Calculated properties

BEEF-vdW on rev-vdW-DF2 geometries predicts that an ordered monolayer of the phosphonic acid C12H24F3O3P (R-PO(OH)2 → RPO3H* + ½ H2, R = 12,12,12-trifluorododecyl) on bare W(110) (3.54 molecules per nm², 1 per cell) (remark: not checked against measurements) has a reaction energy per molecule relative to the uncoated surface and gas-phase molecules (negative = favorable) of -3.11 eV and a work function Φ of the uncoated substrate of 5.05 eV.
BEEF-vdW on rev-vdW-DF2 geometries gives an ordered monolayer of the carboxylic acid C13H26O2 (R-COOH → RCOO* + ½ H2, R = dodecyl) on pristine Ta(110) (coverage 5.21 molecules nm⁻², 2 per surface cell) (remark: not checked against measurements; a carboxylate has bent over, and binds through its carbon too) a reaction energy per molecule relative to the uncoated surface and gas-phase molecules (negative = favorable) of -2.85 eV.
rev-vdW-DF2 gives an ordered monolayer of the phosphonic acid C4H11O3P (R-PO(OH)2 → RPO3H* + ½ H2, R = butyl) on clean TiN(100) (coverage 3.2 molecules nm⁻², 2 per surface cell) (remark: not checked against measurements) a reaction energy per molecule relative to the uncoated surface and gas-phase molecules (negative = favorable) of -3.31 eV, an area-normalised energy of reaction between the uncoated substrate and the vapour (negative when exothermic) of -10.6 eV/nm² and a work function Φ of the uncoated substrate of 3.19 eV.
optB88-vdW on rev-vdW-DF2 geometries predicts that an ordered monolayer of the thiol C2H6S (R-SH → RS* + H*, R = ethyl, H* on a surface anion) on clean Cu2O(111) (coverage 4.84 molecules nm⁻², 3 per surface cell) (remark: not checked against measurements; a non-stoichiometric surface may be more stable; the molecules pull a cation off the surface, and may etch it) has a reaction energy per molecule relative to the uncoated surface and gas-phase molecules (negative = favorable) of -1.91 eV.
rev-vdW-DF2 predicts that an ordered monolayer of the phosphonic acid C8H19O3P (R-PO(OH)2 → RPO3* + H2, R = octyl) on pristine Cu(100) (coverage 3.94 molecules nm⁻², 1 per surface cell) (remark: not checked against measurements) has a reaction energy per molecule relative to the uncoated surface and gas-phase molecules (negative = favorable) of -1.86 eV, an area-normalised energy of reaction between the uncoated substrate and the vapour (negative when exothermic) of -7.4 eV/nm² and a work function Φ of the uncoated substrate of 4.82 eV.
optB88-vdW on rev-vdW-DF2 geometries predicts that an ordered monolayer of the carboxylic acid C13H23F3O2 (R-COOH → RCOO* + H*, R = 12,12,12-trifluorododecyl, H* on a surface anion) on bare α-Al2O3(0001) slab (coverage 3.41 molecules nm⁻², 2 per surface cell) (remark: not checked against measurements) has a reaction energy per molecule relative to the uncoated surface and gas-phase molecules (negative = favorable) of -3.85 eV.
BEEF-vdW on rev-vdW-DF2 geometries gives an ordered monolayer of the carboxylic acid C5H10O2 (R-COOH → RCOO* + H*, R = butyl, H* on a surface anion) on adsorbate-free monoclinic WO3(001) surface (coverage 3.69 molecules nm⁻², 2 per surface cell) (remark: not checked against measurements; protons moved, so the layer isn't quite the equation's product) a reaction energy per molecule relative to the uncoated surface and gas-phase molecules (negative = favorable) of -1.06 eV.
optB88-vdW on rev-vdW-DF2 geometries predicts that an ordered monolayer of the thiol C11H22S (R-SH → RS* + ½ H2, R = undec-10-enyl) on pristine Ru(0001) (coverage 4.54 molecules nm⁻², 2 per surface cell) (remark: not checked against measurements) has a reaction energy per molecule relative to the uncoated surface and gas-phase molecules (negative = favorable) of -3.24 eV.
rev-vdW-DF2 predicts that an ordered monolayer of the alcohol C8H18O (R-OH → RO* + ½ H2, R = octyl) on pristine Co(0001) (coverage 3.81 molecules nm⁻², 1 per surface cell) (remark: not checked against measurements) has a reaction energy per molecule relative to the uncoated surface and gas-phase molecules (negative = favorable) of -1.45 eV, an area-normalised energy of reaction between the uncoated substrate and the vapour (negative when exothermic) of -5.5 eV/nm² and a work function Φ of the uncoated substrate of 5.22 eV.
optB88-vdW on rev-vdW-DF2 geometries gives an ordered monolayer of the amine C8H19N (R-NH2 → RNH2*, R = octyl) on adsorbate-free monoclinic HfO2(-111) surface (coverage 4.58 molecules nm⁻², 2 per surface cell) (remark: not checked against measurements) a reaction energy per molecule relative to the uncoated surface and gas-phase molecules (negative = favorable) of -1.95 eV.
optB88-vdW on rev-vdW-DF2 geometries gives an ordered monolayer of the amine C18H39N (R-NH2 → RNH2*, R = octadecyl) on adsorbate-free monoclinic ZrO2(-111) surface (coverage 4.51 molecules nm⁻², 2 per surface cell) (remark: not checked against measurements) a reaction energy per molecule relative to the uncoated surface and gas-phase molecules (negative = favorable) of -3.09 eV.
optB88-vdW on rev-vdW-DF2 geometries gives an ordered monolayer of the carboxylic acid C9H18O2 (R-COOH → RCOO* + ½ H2, R = octyl) on pristine Mo(110) (coverage 4.77 molecules nm⁻², 1 per surface cell) (remark: not checked against measurements; a carboxylate has bent over, and binds through its carbon too) a reaction energy per molecule relative to the uncoated surface and gas-phase molecules (negative = favorable) of -3.20 eV.
optB88-vdW on rev-vdW-DF2 geometries predicts that an ordered monolayer of the alkyne C14H26 (Si-H* + R-C≡CH → Si-CH=CHR*, R = dodecyl) on H-passivated Si(111) surface with one H per top-layer Si (coverage 3.13 molecules nm⁻², 2 per surface cell) (remark: not checked against measurements) has a reaction energy per molecule relative to the uncoated surface and gas-phase molecules (negative = favorable) of -3.26 eV.
r2SCAN+rVV10 on rev-vdW-DF2 geometries predicts that an ordered monolayer of the carboxylic acid C3H6O2 (R-COOH → RCOO* + H*, R = ethyl, H* on a surface anion) on TiO2 (anatase, (101) surface, no adsorbates) (coverage 2.58 molecules nm⁻², 1 per surface cell) (remark: not checked against measurements) has a reaction energy per molecule relative to the uncoated surface and gas-phase molecules (negative = favorable) of -1.60 eV.
rev-vdW-DF2 predicts that an ordered monolayer of the aminosilane C15H35NSi (O-H* + R-SiMe2(NMe2) → O-SiMe2R* + HNMe2, R = undecyl) on (101) face of α-cristobalite (SiO2) bearing 4.9 single silanol groups per square nanometre (coverage 2.45 molecules nm⁻², 2 per surface cell) (remark: not checked against measurements) has a reaction energy per molecule relative to the uncoated surface and gas-phase molecules (negative = favorable) of -1.52 eV and an area-normalised energy of reaction between the uncoated substrate and the vapour (negative when exothermic) of -3.7 eV/nm².
r2SCAN+rVV10 on rev-vdW-DF2 geometries predicts that an ordered monolayer of the thiol C12H26S (R-SH → RS* + ½ H2, R = dodecyl) on pristine Au(111) (coverage 3.92 molecules nm⁻², 2 per surface cell) (remark: not checked against measurements; without the metal adatoms that real thiolates bind; without the herringbone reconstruction) has a reaction energy per molecule relative to the uncoated surface and gas-phase molecules (negative = favorable) of -1.58 eV.
r2SCAN+rVV10 on rev-vdW-DF2 geometries predicts that an ordered monolayer of the thiol C12H26S (R-SH → RS* + H*, R = dodecyl, H* on a surface anion) on bare wurtzite ZnO(10-10) (coverage 4.47 molecules nm⁻², 3 per surface cell) (remark: not checked against measurements) has a reaction energy per molecule relative to the uncoated surface and gas-phase molecules (negative = favorable) of -2.88 eV.
optB88-vdW on rev-vdW-DF2 geometries predicts that an ordered monolayer of the thiol C4H10S (R-SH → RS* + ½ H2, R = butyl) on pristine Ni(111) (coverage 3.85 molecules nm⁻², 1 per surface cell) (remark: not checked against measurements) has a reaction energy per molecule relative to the uncoated surface and gas-phase molecules (negative = favorable) of -1.97 eV.
r2SCAN+rVV10 on rev-vdW-DF2 geometries predicts that an ordered monolayer of the phosphonic acid C18H39O3P (R-PO(OH)2 → RPO3H* + ½ H2, R = octadecyl) on bare Ag(111) (3.47 molecules per nm², 1 per cell) (remark: not checked against measurements) has a reaction energy per molecule relative to the uncoated surface and gas-phase molecules (negative = favorable) of -2.78 eV and a work function Φ of the uncoated substrate of 4.57 eV.